trigonal PbZnCaAs2 in P-3m1
functional: rev-vdW-DF2
total magnetic moment per atom: 0.0 μ_B/atom

rhombohedral WLa6O12 in R-3
functional: r²SCAN
total magnetic moment per atom: 0.0 μ_B/atom

orthorhombic Cr2Ni5O8 in Immm
functional: r2SCAN+U
total magnetic moment per atom: 0.1 μ_B/atom

tetragonal YLaO2 in P4mm
functional: r²SCAN
total magnetic moment per atom: 0.0 μ_B/atom

rhombohedral AlLaCaGeO6 in R3
functional: r²SCAN
total magnetic moment per atom: 0.0 μ_B/atom

tetragonal Ga2CuCo in P4/mmm
functional: r²SCAN
total magnetic moment per atom: 0.0 μ_B/atom

Ho2Ni12As7 in P-6
functional: r²SCAN
remark: 4f moments left out
total magnetic moment per atom: 0.0 μ_B/atom

Zr4C2SCl3 in P-3m1
functional: r²SCAN
total magnetic moment per atom: 0.0 μ_B/atom

tetragonal SnCd2O4 in P4122
functional: r²SCAN
total magnetic moment per atom: 0.0 μ_B/atom

hexagonal Zr2AcN3 in P63mc
functional: r²SCAN
total magnetic moment per atom: 0.0 μ_B/atom

cubic BiP7 in P213
functional: HSE06
total magnetic moment per atom: 0.0 μ_B/atom

orthorhombic NbZr2Ge2 in Immm
functional: r²SCAN
total magnetic moment per atom: 0.0 μ_B/atom

hexagonal PdSr4Se3 in P-6m2
functional: r2SCAN+rVV10
total magnetic moment per atom: 0.0 μ_B/atom

triclinic Ga18EuB5ON23 in P1
functional: r²SCAN
total magnetic moment per atom: 0.0 μ_B/atom

Ta11TcGe24 in C222
functional: PBEsol
total magnetic moment per atom: 0.0 μ_B/atom

monoclinic V2LuO6 in C2/m
functional: HSE06
total magnetic moment per atom: 0.0 μ_B/atom